Within DFT (r2SCAN), NbNiGe (Pnma) is found to have a ρ<sub>calc</sub> of 8.78 g/cm³, a ΔE vs. competing phases of -99 meV per atom, a cohesive energy E<sub>c</sub> of 5.50 eV/atom and a N(E<sub>F</sub>) of 0.54 per eV per atom. Zr<sub>2</sub>CoCuSn<sub>2</sub> intermetallic (P3m1, #156) was studied in DFT (r2SCAN), where its magnetic moment per atom equals 0.00 μB per atom. Within DFT (r2SCAN), LaCu<sub>4</sub>Ga intermetallic (Cmmm, #65) (remark: the crystal is unstable) is found to have an energy released in the reaction with solid sulfur of 4.32 eV per S atom. cadmium tin phosphide chalcopyrite was studied in derived from r2SCAN+rVV10 and from the RPA on formation and cohesion (on r2SCAN's orbitals), where its negative of the RPA formation enthalpy per unit volume equals 1.09 kJ/cm³. The (1 0 0) surface of Mn<sub>17</sub>Fe<sub>12</sub> intermetallic (I-43m, #217) was studied in DFT (r2SCAN), where its surface energy σ equals 1.98 J m⁻². Within DFT (r2SCAN), Sr2Al2SiO7 (P21) is found to have a ρ<sub>calc</sub> of 3.79 g/cm³, a ΔE vs. competing phases of -22 meV per atom and a cohesive energy E<sub>c</sub> of 6.27 eV/atom. the lithium platinum hydride Li<sub>2</sub>Pt<sub>2</sub>H<sub>5</sub> (Imma, #74) was studied in DFT (r2SCAN) (remark: the crystal is unstable), where its reaction energy for H<sub>2</sub> evolution equals -1.95 eV per molecule. Within DFT (r2SCAN), the manganese iron arsenide MnFeAs (P-62m, #189) is found to have a modulus of rigidity (G) of 48 GPa and a modulus of elasticity of 121 GPa. ScSbTe (Pnma) was studied in hybrid DFT (HSE06), where its theoretical minimum vertical gap between the valence and conduction bands equals 0.75 eV and its theoretical E<sub>g</sub> (with SOC) equals 0.20 eV. Within DFT (r2SCAN), MnCo<sub>2</sub>Sn<sub>3</sub> intermetallic (Cmmm, #65) is found to have a maximum local magnetic moment of 3.32 μB, a magnetization of 0.00 T, an absolute DOS spin polarization at E<sub>F</sub> of 0.00 % and an energy advantage of parallel spin alignment over the best alternative arrangement of -10 meV per magnetic atom. CeFe4Sb12 (Im-3) was studied in DFT (r2SCAN), where its maximum local magnetic moment equals 1.18 μB, its magnetization equals 0.00 T and its absolute DOS spin polarization at E<sub>F</sub> equals 100 %. Within r2SCAN+rVV10, dimorphite (As4S3) (Pnma) is found to have a theoretical E<sub>gap</sub> of 2.22 eV. CdCu<sub>2</sub>GeTeSe<sub>3</sub> (Cm, #8) was studied in r2SCAN+rVV10, where its magnetic moment per atom equals 0.00 μB per atom. Within DFT (r2SCAN), Ca5(BO3)3F (Cm) is found to have a heat of formation of -3.23 eV/atom. Within HSE06 with spin-orbit coupling, the indium molybdenum telluride InMo<sub>3</sub>Te<sub>3</sub> (P6<sub>3</sub>/m, #176) is found to have a theoretical E<sub>gap</sub> of 0.00 eV. Experimentally, it has a band gap of 0 eV (a metal, no gap). the yttrium indium selenide YInSe<sub>3</sub> (R3m, #160) was studied in r2SCAN+rVV10, where its magnetic moment per atom equals 0.00 μB per atom.